Simulation summary

DFT (r2SCAN) predicts that monoclinic GdY2Sc3O12 (space group Cm, #8) (remark: the magnetic order is undecided) has a highest magnetic moment on any atom of 6.88 μ_B, a magnetic polarization J of 0.36 T and an energetic preference for ferromagnetism over the lowest-lying alternative ordering of -1 meV per magnetic atom.
DFT (r2SCAN) gives tetragonal Ni6Hf3Si8 (space group P4/mmm, #123) a density of 7.96 g cm⁻³, an energy relative to competing phases of 4 meV atom⁻¹, a cohesive energy per atom of 5.65 eV atom⁻¹ and an electronic density of states at the Fermi level N(E_F) of 0.43 per eV per atom.
DFT (r2SCAN) gives SbB3O6 (space group Cc) a heat of formation of -2.23 eV atom⁻¹.
DFT (r2SCAN) predicts that hexagonal AlW2Ti2C3 (space group P-6m2, #187) has an average volume per atom of 11.7 Å3/atom.
DFT (r2SCAN) predicts that the (01-15) surface of rhombohedral Sc4P3 (space group R-3m, #166) has an electron work function of 3.54 eV.
hybrid DFT (HSE06) gives orthorhombic Ba12H5I12F7 (space group P222, #16) an average volume per atom of 29.4 Å3/atom.
DFT (r2SCAN) gives the (101) surface of orthorhombic IrOsY (space group Imma, #74) a γ_surf of 2.09 J m⁻².
r²SCAN+rVV10 gives monoclinic Hf2Sc5CsS12 (space group C2/m, #12) a modulus of rigidity (G) of 22 GPa and a modulus of elasticity of 55 GPa.
DFT (r2SCAN) gives orthorhombic Zr3MgCeN6 (space group Cmc21, #36) a modulus of rigidity (G) of 107 GPa and a modulus of elasticity of 272 GPa.
DFT (r2SCAN) predicts that monoclinic As2O5 (space group P21/c, #14) has a theoretical band-gap energy of 2.12 eV.
DFT (r2SCAN) gives monoclinic Nb3Ru7O20 (space group P2/c, #13) (remark: the magnetic order is undecided) a magnetization M of 0.06 μB/atom.
hybrid DFT (HSE06) gives Ag3CuAl4Ge4S16 (space group P-4) a magnetization M of 0.00 μB/atom.
r²SCAN+rVV10 predicts that the (100) surface of monoclinic CuH2S4 (space group C2/m, #12) has an electron work function of 5.18 eV.
G0W0@r²SCAN (with r²SCAN's spin-orbit coupling added) predicts that rhombohedral Ca3GeSe3S (space group R3m, #160) has a theoretical direct bandgap E_g,dir (G0W0 with SOC) of 2.70 eV and a theoretical difference between the direct and fundamental band gaps (G0W0+SOC) of 0.11 eV.
DFT (r2SCAN) gives Ti3CO2 (space group Fddd) a magnetization M of 0.00 μB/atom.
DFT (r2SCAN) gives LiMgHf2B6 (space group R3m) a heat of formation of -0.68 eV atom⁻¹.